Calculated properties

Compound; System; Functional; Remark; Result
Si4O5N2 in the amorphous state; reaction Si-O + HCl → Si-Cl + H-O of one molecule with one Si-O bond, arithmetic mean across 3 typical bonds; rev-vdW-DF2 on r2SCAN+rVV10 geometries; "barely checked against measurements; a learned potential made the glass; probably about 0.2 eV too low, to judge by coupled cluster on molecules; many such bonds gave no path; at some sites the attacked bond doesn't fully break; at some sites a higher saddle may lie on the way"; "transition-state energy (relative to the free gas and the empty glass) 1.65 eV; activation barrier (from the molecule's lowest state beside the bond) 1.14 eV"
GeSe2 in the amorphous state; reaction Ge-Se + HF → Ge-F + H-Se of one molecule with one Ge-Se bond, one site chosen for a low-lying TS, d(Ge–Se) = 2.44 Å, ∠Ge–Se–Ge = 94°, 2 Se on the attacked Ge, 2 Ge on the leaving Se; rev-vdW-DF2 on r2SCAN+rVV10 geometries; "barely checked against measurements; a learned potential made the glass; probably about 0.2 eV too low, to judge by coupled cluster on molecules; the attacked bond doesn't fully break"; "transition-state energy (relative to the free gas and the empty glass) 0.44 eV; activation barrier (from the molecule's lowest state beside the bond) 0.81 eV"
m-HfO2(-111) carrying 2.3 terminal OH/nm², 2.3 bridging OH/nm² and 2.3 H2O/nm²; reaction O-H* + MgCp2 → O-Mg(C5H5)* + CpH (first ligand exchange), lateral cell area of 1.31 nm²; HSE06-D3(BJ)//r2SCAN+rVV10; "r2SCAN+rVV10 missed its lab check on barriers; a higher saddle may lie on the way"; "transition-state energy (relative to the separated reactants) -1.03 eV; reverse barrier (from the adsorbed products) 0.81 eV"
porous OSG (SiCOH) with CH3/Si = 2/3 (Si27C18O45H54 cell); reaction Si-CH3 + CH3OH → Si-OCH3 + CH4 of one molecule with one Si-CH3 bond, a single typical 1.84 Å bond between the attacked Si (bound to 3 O, 1 C) and the leaving C (bound to 3 H, 1 Si, angles to the bond 109°, 111°, 112°); r2SCAN+rVV10; "barely checked against measurements; the glass is a bond-switching model; probably about 0.2 eV too low, to judge by coupled cluster on molecules"; "transition-state energy (relative to the free gas and the empty glass) 1.65 eV; activation barrier (from the molecule's lowest state beside the bond) 2.16 eV"
As2Se3 in the amorphous state; reaction As-As + HCl → As-Cl + H-As of one molecule with one As-As bond, at one 2.53 Å bond picked for a low product, with the attacked As bonded to 2 Se and 1 As, and the leaving As to 1 Se and 2 As at angles of 85° and 95° to the bond; r2SCAN+rVV10; "barely checked against measurements; a learned potential made the glass; probably about 0.2 eV too low, to judge by coupled cluster on molecules"; "transition-state energy (relative to the free gas and the empty glass) 1.41 eV; activation barrier (from the molecule's lowest state beside the bond) 1.38 eV"
α-cristobalite SiO2(101) with 4.9 Q3 silanols (single Si-OH) per nm²; "reaction O-Co(EtCp)* + H2O → O-Co(OH)* + EtCpH (co-reactant's ligand exchange; following O-H* + Co(EtCp)2 → O-Co(EtCp)* + EtCpH; the grafted Co is bonded to one O and one OH of the surface), lateral cell area of 1.63 nm²"; RPBE//r2SCAN+rVV10; "r2SCAN+rVV10 missed its lab check on barriers; a spin crossing wasn't calculated"; "transition-state energy (relative to the separated reactants) 0.52 eV; reverse barrier (from the adsorbed products) 0.68 eV"
fluorinated wurtzite ZnO(10-10), with 11.9 F per nm²; ligand transfer F* + ZrCl4 → Cl* + ZrFCl3, which hands Cl to a top Zn atom (originally bonded to 4 F and 1 O), 1.34 nm² cell; ωB97M-V//r2SCAN+rVV10; "r2SCAN+rVV10 missed its lab check on barriers; a higher saddle may lie on the way; the surface is metastable, as it has a lower form"; "transition-state energy (relative to the separated reactants) -1.97 eV; reverse barrier (from the adsorbed products) 0.58 eV"
GeSe in the amorphous state; reaction Ge-Ge + H2 → Ge-H + H-Ge of one molecule with one Ge-Ge bond, for a typical Ge–Ge bond of 2.72 Å, with 2 Se and 1 Ge neighbors on the attacked atom and 2 Se and 2 Ge on the leaving atom, whose other bonds make angles of 114°, 115° and 127° with this bond; rev-vdW-DF2 on r2SCAN+rVV10 geometries; "barely checked against measurements; a learned potential made the glass; probably about 0.2 eV too low, to judge by coupled cluster on molecules"; "transition-state energy (relative to the free gas and the empty glass) 1.13 eV; activation barrier (from the molecule's lowest state beside the bond) 1.09 eV"
amorphous Si2N2O terminated with 1.7 NH2, 3.4 OH and 3.4 NH groups per nm²; etch step (*N)(*O)2SiF + HF(g) + NH3(g) → (*N)(*O)SiF2 + *OH + NH3(g) (HF breaking the Si-O back bond, with NH3 as the proton's relay), at the Si initially bonded to F (1.59 Å), O (1.62 Å), O (1.62 Å) and N (1.70 Å), breaking its 1.62 Å bond, 1.18 nm² cell; r2SCAN+rVV10; "this method missed its lab check on barriers; a higher saddle may lie on the way; its edge-sharing tetrahedra may be unusually reactive; one patch of a glass that a learned potential made; one site of one small amorphous model; the saddle covers only a later part of the step; the surface is metastable, as it has a lower form"; transition-state energy (relative to the separated reactants) -1.06 eV
La2Si2O7 in the amorphous state; reaction Si-O + H2 → Si-H + H-O of one molecule with one Si-O bond, one reaction site chosen for a low transition state: 1.59 Å bond, attacked Si 4-fold coordinated by O, leaving O linked to 1 Si and 2 La, making angles of 94° and 114° with the bond; r2SCAN on r2SCAN+rVV10 geometries; "barely checked against measurements; a learned potential made the glass; other bonds change too; probably about 0.2 eV too low, to judge by coupled cluster on molecules; the search is unsure in glasses with a metal; the attacked bond doesn't fully break"; "transition-state energy (relative to the free gas and the empty glass) 1.34 eV; activation barrier (from the molecule's lowest state beside the bond) 1.31 eV"
a-SiOₓ (x = 1.5, Si44O66 model); reaction Si-Si + H2 → Si-H + H-Si of one molecule with one Si-Si bond, d(Si–Si) = 2.34 Å for a single typical bond, attacked Si: 2 O, 2 Si, leaving Si: 4 Si at 96/97/104° to the bond; r2SCAN on r2SCAN+rVV10 geometries; "barely checked against measurements; the glass is a bond-switching model; other bonds change too; probably about 0.2 eV too low, to judge by coupled cluster on molecules"; "transition-state energy (relative to the free gas and the empty glass) 2.38 eV; activation barrier (from the molecule's lowest state beside the bond) 1.95 eV"
hydrogenated amorphous SiC with 42 atomic percent hydrogen (simulated as Si40C44H60); reaction Si-CH3 + H2S → Si-SH + CH4 of one molecule with one Si-CH3 bond, at one 1.89 Å Si–C bond chosen for a low-energy product, with the attacked Si bonded to 4 C and the leaving C bonded to 3 H and 1 Si at 104°, 109° and 122° to the bond; r2SCAN+rVV10; "barely checked against measurements; the glass is a bond-switching model; probably about 0.2 eV too low, to judge by coupled cluster on molecules; the highest of 2 saddles"; "transition-state energy (relative to the free gas and the empty glass) 1.97 eV; activation barrier (from the molecule's lowest state beside the bond) 2.02 eV"
a-SiCN:H with 21 at.% H (modeled as Si46N32C26H28); reaction Si-C + H2 → Si-H + H-C of one molecule with one Si-C bond, arithmetic mean across 3 typical bonds; r2SCAN on r2SCAN+rVV10 geometries; "barely checked against measurements; the glass is a bond-switching model; this glass's gap and easiest reactions may be those of defects; probably about 0.2 eV too low, to judge by coupled cluster on molecules"; "transition-state energy (relative to the free gas and the empty glass) 2.81 eV; activation barrier (from the molecule's lowest state beside the bond) 2.65 eV"